First-principles data

Compound; Space group; Theory; Result
neodymium oxysulphide; P3̄m1, No. 164; r2SCAN; "shortest Nd–O bond length 2.37 Å; shortest Nd–S bond length 2.99 Å"
Zr₂La₂O₅S₂; I4/mmm, No. 139; r2SCAN; "shortest Zr–O bond length 1.95 Å; shortest La–O bond length 2.60 Å; shortest La–S bond length 2.97 Å"
GaMgAgF₆; P3̄1c, No. 163; r2SCAN; "shortest Ga–F bond length 1.90 Å; shortest Mg–F bond length 1.99 Å; shortest Ag–F bond length 2.47 Å"
Sc₄ZnN₃; P6₃/mmc, No. 194; r2SCAN; "shortest Sc–N bond length 2.18 Å; shortest Zn–Sc bond length 2.99 Å"